wurtzite Al<sub>0.75</sub>Sc<sub>0.25</sub>N with Mg on 12.5% of the cation sites and compensating vacancies on 4.17% of the N sites (stress-free, one quasi-random Al30Sc12Mg6N46 cell, single domain) was studied in r²SCAN (remark: not checked against measurements), where its piezoelectric constant e33 equals 2.45 C/m², its piezoelectric constant e31 equals -0.62 C/m², its piezoelectric constant e15 equals -0.22 C/m² and its piezoelectric constant e31,f of a clamped film equals -2.09 C/m².
Within HSE06, adsorbed Sb atom (Sb_ad) on free-standing monolayer 1T-HfSe<sub>2</sub> (remark: depends on the cell's size; a charge is only barely stable; such values missed their lab check) is found to have a transition level above valence band (0/-1) of 1.30 eV, a transition level below conduction band (0/-1) of 0.06 eV and a transition level relative to the vacuum level (0/-1) of -4.84 eV.
A hafnium dopant on an aluminum site (Hf<sub>Al</sub>) in wurtzite aluminum nitride [P6<sub>3</sub>mc] (in its lowest form at each charge) was studied in HSE06 (remark: the spin is unsure; not checked against measurements), where its transition level above valence band (0/-1) equals 5.44 eV, its pressure coefficient of the transition level's height above the valence band (0/-1) equals 11 meV/GPa and its pressure coefficient of the transition level's depth below the conduction band (0/-1) equals 33 meV/GPa.
a shorted FeCAP made of (001)-oriented Pca21 Hf<sub>0.5</sub>Zr<sub>0.5</sub>O<sub>2</sub> and (111)-oriented, titanium-terminated TiN electrodes (10 cation planes thick, ordered alloy, rock-salt TiN strained to fit the film, abrupt single-domain model, polarization counted from cubic fluorite, at the interface that the polarization points away from) was studied in r2SCAN+rVV10 (remark: not checked against measurements; the film became distorted at an interface), where its distance from the film's outermost cations to the electrode's first plane equals 2.77 Å, its buckling of the electrode's first plane equals 0.17 Å, its Bader charge of the nearer half of the electrode equals 6.13 e/nm², its mean Bader charge of the film's outermost O equals -1.40 e and its greatest height of the film's O beyond its outermost cations equals 1.67 Å.
The reaction Si-Si + HF → Si-F + H-Si of one molecule with one Si-Si bond in Si<sub>40</sub>O<sub>70</sub> model of amorphous SiOₓ with x = 1.75 (at one 2.38 Å bond picked as typical, with the attacked Si bonded to 3 O and 1 Si, and the leaving Si to 3 O and 1 Si at angles of 109°, 110° and 117° to the bond) was studied in r2SCAN on r2SCAN+rVV10 geometries (remark: not checked against measurements; the glass is a bond-switching model), where its energy of the molecule beside the bond before it reacts (relative to the free gas and the empty glass) equals -0.26 eV.
Within r2SCAN+rVV10//rev-vdW-DF2, CH<sub>3</sub>CH(CH<sub>3</sub>)NC(CH<sub>2</sub>)NCH(CH<sub>3</sub>)CH<sub>3</sub> surface species on a CoSi<sub>2</sub>(111) slab with silicon termination (remark: the same calculation in rev-vdW-DF2 missed its lab check) is found to have a formation energy (against CH4(g), NH3(g) and H2(g)) of 6.49 eV.
Within RPBE//r2SCAN+rVV10, the ligand transfer F* + Sn(acac)2 → acac* + SnF(acac), which hands acac to the added Al atom (originally bonded to 5 F) on α-AlF3(01-12) with one added AlF3 unit (1.92 nm² cell) (remark: not checked against measurements) is found to have an adsorption energy before reaction (negative if bound) of 0.58 eV, a reaction energy (from the separated reactants to the adsorbed products, before desorption) of -1.06 eV and a reaction energy (from the separated reactants to the separated products, in the surface's lowest form found) of -0.05 eV.
Within r2SCAN+rVV10, the reaction aniline → C6H6N* + H* (by C-H scission) on bare Rh(111) (0.99 nm² cell) (remark: r2SCAN+rVV10's magnetism here may be an artefact) is found to have a Bader charge of the reacting C atom at the transition state of -0.15 e and a Bader charge of the reacting H atom at the transition state of -0.01 e.
An ordered monolayer of the carboxylic acid C5H10O2 (R-COOH → RCOO* + ½ H2, R = butyl) on clean Ta(110) (5.21 molecules per nm², 2 per cell) was studied in BEEF-vdW on rev-vdW-DF2 geometries (remark: this kind of calculation missed its lab check; such changes were mostly too negative; a carboxylate has bent over, and binds through its carbon too), where its change in work function on coating equals -2.14 eV.
The band of the bend of SiH bonded to two Si (mixed with the bend of H bonded to two Si; the lower in wavenumber of 2 such; one mode per cell) at the reacting site after the step H* + H* → H2(g) (with both atoms from the first of two neighbouring top atoms that aren't dimerised (SiH-H and SiH-H); each site atom also has an outer H) on (2×1) phase of H-covered Si(001) (2.4 nm² cell) was studied in r2SCAN+rVV10 (remark: the product may have lower forms), where its harmonic wavenumber equals 477 cm-1 and its harmonic wavenumber with D in place of H equals 339 cm-1.
The reaction Y* + PMe3(g) → Y(PMe3)* at a top Y atom (originally bonded to 8 F) on (010) surface of YF<sub>3</sub> (1.66 nm² cell) was studied in rev-vdW-DF2//r2SCAN+rVV10 (remark: not checked against measurements), where its reaction energy of the ligand's uptake equals -0.93 eV.
Within rev-vdW-DF2, SiClN(CH<sub>3</sub>)<sub>2</sub> adsorbate on Ru/Si-terminated RuSi(110) in the CsCl structure (remark: this method missed its lab check) is found to have a formation energy (against CH4(g), NH3(g), SiH4(g), HCl(g) and H2(g)) of -0.99 eV.
orthorhombic Ni<sub>2</sub>Si (dinickel silicide) [Pnma] (stoichiometric crystal) was studied in r2SCAN + transition-state theory with r2SCAN vibrations (remark: this method missed its lab check on diffusion in compounds; a lower path may exist), where its Arrhenius activation energy at 300 °C of the net-transport (not tracer) diffusivity of Ni (along b) equals 1.85 eV, its log10 of the net-transport (not tracer) diffusivity of Ni in cm²/s at 100 °C (along b) equals -27.2, its log10 of the net-transport (not tracer) diffusivity of Ni in cm²/s at 300 °C (along b) equals -18.5, its log10 of the net-transport (not tracer) diffusivity of Ni in cm²/s at 400 °C (along b) equals -16.0, its prefactor of the net-transport (not tracer) diffusivity of Ni (along b) equals 0.006 cm²/s and its activation volume of the net-transport (not tracer) diffusivity of Ni (along b) equals 0.71 atomic volumes.
Within r²SCAN, an O atom (bonded to 1 In and 2 Zn; 2.92 Å from the defect) at an O vacancy (charge 0; the missing O was bonded to 2 Ga and 1 Zn; nearest metals Zn at 1.3 Å, Ga at 1.6 Å, Ga at 1.7 Å, Ga at 3.5 Å and In at 3.8 Å) in a-InGaZnO<sub>4</sub> at a low density of 4.75 g/cm³ (remark: not checked against measurements; a learned potential made the glass; with the core hole its sign may differ) is found to have an initial-state O 1s binding-energy shift (relative to its element's mean in the defect-free film) of -0.23 eV and an initial-state O 1s binding-energy shift (relative to the same atom without the defect) of 0.04 eV.
the gas-phase reaction Ga(NHtBu)3 → Ga(NH2)(NHtBu)2 + Me2C=CH2 was studied in ωB97M-V//PBE0-D3(BJ) (remark: not checked against measurements), where its reaction enthalpy at 298 K equals 62.0 kJ/mol, its Gibbs energy of reaction at 298 K and 1 bar equals 2 kJ/mol, its Gibbs energy of reaction at 500 K and 1 bar equals -42 kJ/mol and its Gibbs energy of reaction at 700 K and 1 bar equals -85 kJ/mol.
Within CCSD(T)//ωB97X-D3(BJ), gas-phase CoCl(CO) fragmenting into Co(CO) and atomic chlorine (remark: not checked against measurements) is found to have a bond dissociation energy at 0 K of 4.64 eV.
Within harmonic transition-state theory on RPBE//rev-vdW-DF2, the reaction IrO(hfac)* → IrO* + hfac* on Ir(111) (hfac: hexafluoroacetylacetonate) is found to have a log10 of the forward rate constant in s⁻¹ (200 °C) of 13.0, a log10 of the forward rate constant in s⁻¹ (300 °C) of 13.1, a log10 of the forward rate constant in s⁻¹ (400 °C) of 13.1 and a log10 of the backward rate constant in s⁻¹ (300 °C, per site at unit coverages) of 4.2.
Within a collision-limit estimate on ωB97M(2)//PBE0-D3(BJ), the gas-phase reaction Sn(SiMe3)Cl3 → SnCl3 + SiMe3 (remark: not checked against measurements) is found to have a log10 of an upper bound on the high-pressure rate constant in s⁻¹ (200 °C) of -15.2, a log10 of an upper bound on the high-pressure rate constant in s⁻¹ (300 °C) of -9.2 and a log10 of an upper bound on the high-pressure rate constant in s⁻¹ (400 °C) of -5.0.
Within a collision-limit estimate on ωB97M(2)//PBE0-D3(BJ), the gas-phase reaction Ru(EtCp)Me(CO)2 → Ru(EtCp)(CO)2 + Me (remark: not checked against measurements) is found to have a log10 of an upper bound on the high-pressure rate constant in s⁻¹ (200 °C) of -8.4, a log10 of an upper bound on the high-pressure rate constant in s⁻¹ (300 °C) of -3.7 and a log10 of an upper bound on the high-pressure rate constant in s⁻¹ (400 °C) of -0.4.
A vacancy–germanium defect pair (V<sub>O</sub>–Ge<sub>Zr</sub>) in monoclinic zirconium dioxide [P2<sub>1</sub>/c] (charge +2, on the O site with 3 Zr at 2.05 to 2.16 Å) was studied in r²SCAN (remark: such values missed their lab check), where its initial-state O 1s binding-energy shift from the perfect crystal (one atom 4.0 Å from the defect's centre) equals 0.74 eV and its initial-state O 1s binding-energy shift from the perfect crystal (one atom 4.9 Å from the defect's centre) equals 0.58 eV.
Within harmonic transition-state theory on rev-vdW-DF2, the reaction MoCp(CO)2(NO)* → MoCp(CO)2* + NO* on Mo(111) (remark: this method missed its lab check on barriers; it probably has a faster way to split) is found to have a log10 of the forward rate constant in s⁻¹ (200 °C) of 12.1, a log10 of the forward rate constant in s⁻¹ (300 °C) of 12.2, a log10 of the forward rate constant in s⁻¹ (400 °C) of 12.3, a log10 of the backward rate constant in s⁻¹ (300 °C, per site at unit coverages) of 10.4 and a log10 of the reaction probability per collision from the gas (300 °C) of 0.0.
Within r2SCAN+rVV10, nonstoichiometric perovskite BaTiO<sub>3</sub> missing 1 Ti and 2 O per 8-formula-unit supercell (lowest arrangement found, stress-free, space group Cm) (remark: not checked against measurements) is found to have an effective coordination number of Ti of 4.9, a largest displacement of Ti from its ideal site of 0.24 Å and a largest displacement of O from its ideal site of 0.29 Å.
Within HSE06 (partly with r2SCAN force constants) + T-matrix and Boltzmann transport, an antimony dopant on an indium site (Sb<sub>In</sub>) in zinc blende indium phosphide (charge +1, 1 unpaired electron, no free-carrier scattering, 1e20 defects/cm³) (remark: the same calculation in r2SCAN missed its lab check on dopants that give free carriers; the defect's scattering is probably a little low; leaves out scattering by the defect's spin or reorientation; from a small supercell, whose images affect the defect strongly) is found to have a reduction of the lattice thermal conductivity at 300 K of 69 % and an added thermal resistivity at 300 K of 31 m K/kW.
wurtzite ZnO with Na on 4.17% of the cation sites and B on 4.17% of the cation sites (stress-free, one quasi-random Zn44Na2B2O48 cell) was studied in PBEsol (remark: not checked against measurements), where its longitudinal sound speed along c at open circuit equals 6.41 km/s.